rhombohedral PbSnS2 (No. 166), arsenic incorporated on the sulfur sublattice, substitution level 1/14; DFT-PBEsol; a 4.113 angstrom; lattice constant c 20.25 angstrom; mean distance between the dopant and its 6 nearest neighbours 2.886 angstrom; volume change per atom 0.742 %
monoclinic YTaO4 (No. 4), (100) surface plane, slab thickness = 15.3 Å; DFT-PBEsol; average distance from each atom to its closest neighbor 2.012 angstrom; height difference between the highest and lowest nuclei in the film 14.68 angstrom; smallest interatomic separation 1.845 angstrom
rhombohedral Mg4AlSb (No. 166); PET-MAD-S 1.6 (machine-learned potential); minimum optical phonon frequency ω_min at the Γ point (imaginary modes negative) 78.48 1/cm
KMgAs (P63mc), (11-20) surface, 8.9 Å film; HSE06@PBE; theoretical band-gap energy 1.2 eV
orthorhombic Zr2Ti2VN5 (No. 44); DFT-r2SCAN; net spin moment 0.2 μ_B/atom
trigonal NbW3S4Se4 (No. 156), neutral vacancy on the selenium sublattice (site 3 of 4), 36-atom cell, μ_i = μ_i(pure element); DFT-PBE (remark: doubtful: it includes the strain energy of another functional's geometry); E_form 2.7 eV
rhombohedral Y2ScAlO6 (No. 148), neutral vacancy on the scandium sublattice, 40-atom cell, μ_i = μ_i(pure element); DFT-r2SCAN; E_form 13.8 eV
hexagonal Ta2NbC3 (No. 189), (10-11) surface plane, slab thickness = 7.5 Å; optB88-vdW; mean density of states in a window of roughly ±0.2 eV centred on E_F 0.349 states/eV per atom